{"formula": "ZrSe", "sg": "P63/mmc", "case": "on the lattice of ZrTe", "xc": "r²SCAN", "remark": "without LO-TO splitting", "maximum zone-center phonon frequency (no LO-TO splitting) [cm⁻¹]": 136}
{"formula": "HfZrTaN3", "sg": "P3m1, trigonal", "case": "under 10 GPa", "xc": "r²SCAN", "near-Fermi-level density of states (DOS, window half-width ≈ 0.4 eV) [states/eV per atom]": 0.337}
{"formula": "MoCoCu2", "sg": "Amm2, orthorhombic", "case": "+3% uniaxial deformation along [100], cell otherwise fixed", "xc": "PBE", "mean NN distance [Å]": 2.538, "shortest Co–X distance (X in the first shell) [Å]": 2.569, "longest Co–neighbour distance in the first coordination sphere [Å]": 2.695}
{"formula": "LaFeLu2O6", "sg": "Amm2, orthorhombic", "xc": "SCAN", "net spin moment [μ_B/atom]": 0.50}
{"formula": "InI", "case": "2D slab", "xc": "PBE", "IP [eV]": 4.89}
{"formula": "Hf3Zr", "sg": "Pmm2, orthorhombic", "case": "(010) in-plane biaxial strain of -1.2%", "xc": "PBEsol", "remark": "without LO-TO splitting", "maximum zone-center phonon frequency (no LO-TO splitting) [cm⁻¹]": 171}
{"formula": "TaW2CN2", "sg": "P-6m2", "xc": "rSCAN", "remark": "doubtful: it includes the strain energy of another functional's geometry", "formation energy from the elements [eV per atom]": -0.66}
{"formula": "Fe3Co3Si2", "sg": "R3m, rhombohedral", "case": "(0001) in-plane biaxial strain of +1%", "xc": "PBEsol", "near-Fermi-level density of states (DOS, window half-width ≈ 0.2 eV) [states/eV per atom]": 0.443, "spin polarization around the Fermi energy [%]": -0.31, "largest single-site spin moment (m_max) [Bohr magnetons]": 2.689}